compound & symmetry & case & functional & remark & result \\
\hline
bixbyite diindium trioxide & Ia$\bar{3}$, cubic & Ru at the In position (RuIn), charge +2, spin 3/2, on the In site with 6 O at a mean 2.18 Å, about S6 symmetry, nucleus: O with 4 In at 2.11 to 2.25 Å, 4.01 Å from the atom with the most spin, mean of 6 alike & r2SCAN on HSE06 geometries & in a test radical the isotropic part was over 25% off the all-electron value & ¹⁷O hyperfine coupling (A$_{xx}$ + A$_{yy}$ + A$_{zz}$)/3 -0.77 MHz; ¹⁷O dipolar hyperfine coupling T (A∥ = a$_{iso}$ + 2T) -0.38 MHz \\
reaction Ir(MeCp)(cod)(g) + 75/2 N2O(g) → Ir(s) + 14 CO2(g) + 75/2 N2(g) + 19/2 H2O(g) & - & cod: 1,5-cyclooctadiene & CCSD(T) with measured sublimation enthalpies & - & ΔH$_{rxn}$(298 K) -115.95 eV \\
Si-decorated Σ5 (210)[001] symmetric tilt GB in face-centred cubic Cu & - & replacing Cu, 7.0 solute atoms per nm² & PBEsol + Landauer transport & the same calculation in r2SCAN missed its lab check on pure metals' clean boundaries; the solute changed the boundary's structure; may not be converged & solute-induced increase in specific grain boundary resistance 0.231 fΩ m²; specific resistance 0.370 fΩ m²; mean electron reflection probability 30.0 %; Landauer conductance per unit area 0.8112 ×10¹⁵ S/m² \\
amorphous HfO$_{2}$ surface at a coverage of 6.7 OH per nm² & - & C atom (bonded to H, O and 2 C) of intact adsorbed iPrOH, coverage 0.84 × 10¹⁴ cm⁻² & r2SCAN ΔSCF on r2SCAN+rVV10 geometries & its lab check passed, but had no case like this; one small patch, and a learned potential made the glass & C 1s binding energy (referenced to the vacuum level of the adsorbate-free surface, calibrated to one measured line) 291.36 eV \\
a-Ta$_{2}$O$_{5}$ with a surface OH coverage of 4.7 per nm² & - & reaction O-H* + Hf(OtBu)4 → O-Hf(OtBu)3* + tBuOH (Hf(OtBu)4 = tetrakis(tert-butoxo)hafnium), 10 Pa gas pressure, 1.27 nm² cell & transition-state theory on rev-vdW-DF2//r2SCAN+rVV10 & not checked against measurements; one patch of a glass that a learned potential made; the slab has a lower form & Arrhenius activation energy for product desorption into the gas phase at 250 °C 0.74 eV; log10 of the desorption rate constant of the gaseous product in s⁻¹ at 250 °C 12.0 \\
polar orthorhombic (Pca21) ZrO2 with Sc on 6.25% of the cation sites and compensating vacancies on 1.56% of the O sites & - & (001) film at 0% biaxial strain, one quasi-random Zr30Sc2O63 cell, uniform polarization reversal with oxygen crossing the cation planes, through Pbcm & r2SCAN+rVV10 & - & transition-state volume per cation 33.19 Å^3; computed bandgap (at the transition state) 3.69 eV \\
tetragonal (P42/nmc) ZrO$_{2}$ doped with Sn on 6.25% of the cation sites, plus uncompensated vacancies on 1.56% of the O sites & - & fully relaxed, single Zr$_{30}$Sn$_{2}$O$_{63}$ SQS & DFT (LDA) & the same calculation in r2SCAN+rVV10 missed its lab check & ε$_{r}$^S (static, mean) 40.9; smallest principal value of ε$_{r}$^S (static) 21.2; middle principal static relative permittivity at fixed strain 50.0; largest principal static relative permittivity ε^S 51.6 \\
amorphous In-Ga-Zn oxide (In:Ga:Zn = 3:1:2) & - & O atom (bonded to 2 In and 2 Zn; 3.43 Å from the defect) at interstitial H (charge -1; as a hydroxyl; nearest metals Ga at 2.4 Å, In at 2.6 Å, In at 2.7 Å, Zn at 3.3 Å and In at 3.6 Å) & LAK on r2SCAN geometries & such values missed their lab check; a learned potential made the glass; it may ionize in a larger cell; metals trap two of the electrons, and in HSE06 such forms are almost never as stable as charge +1 & ¹⁷O quadrupolar coupling constant C_Q 1.88 MHz \\
a-TiO$_{2}$ with a surface OH coverage of 4.1 per nm² & - & (cyclopentadienyl)tris(dimethylamido)hafnium adsorbed, 10 Pa gas pressure, 1.46 nm² cell & transition-state theory on optB88-vdW//r2SCAN+rVV10 & not checked against measurements; one patch of a glass that a learned potential made; the adsorbed molecule has a nearly broken bond & base-10 logarithm of the equilibrium fractional coverage of the intact adsorbate at 250 °C, without reactions -1.7 \\
transformation of NH$_{3}$ plus SiF$_{2}$(OH)(OSiH$_{3}$) into SiF$_{2}$(OH)(NH$_{2}$) plus SiH$_{3}$(OH) under aqueous conditions & - & in pure water, 1 M undissociated molecules, continuum solvation only & ωB97M-V/SMD//B3LYP-D4 & checked against only a few measurements & ΔG at 25 °C 37.9 kJ mol⁻¹; E$_{el}$(products) − E$_{el}$(reactants) 44.1 kJ mol⁻¹ \\
Ti(CH3CH(CH3)O)2 adsorbed on Al-terminated γ-TiAl(110) & - & - & rev-vdW-DF2 & - & net atoms-in-molecules (AIM) charge of the adsorbate -0.61 e; work-function difference between the surface with and without the adsorbate, one adsorbate per 1.37 nm² -0.91 eV; wavenumber of the stiffest harmonic adsorbate mode 3014 1/cm \\
oxygen vacancy (V_O) in amorphous indium gallium oxide with In:Ga = 3:1 & - & 180-atom supercell, sample 3 & DFT-HSE06 & a learned potential made the glass; not checked against measurements; the RPA puts such levels lower in energy & energy of the conduction band minimum relative to the (+2/0) transition level, between each charge state's most favourable site -0.41 eV \\